Compound, System, Functional, Remark, Wave number (harmonic) [1/cm]
(2×1) Si(001) with H termination everywhere else, "band of the skeletal bend at B bonded to two Cl and Si (mixed with the skeletal bend at Si bonded to B and three Si; motion of the slab's own bonds; one mode per cell) at the reacting site after the step BCl3(g) → BCl2* + Cl* (at the two atoms of one dimer (bare Si and bare Si)), 2.4 nm² cell", r²SCAN+rVV10, the product may have lower forms, 426